AlGa$_4$Ni in I4/mcm; GGA-PBEsol (remark: doubtful); density of states within about 0.4 eV of the Fermi level 0.221 states/eV per atom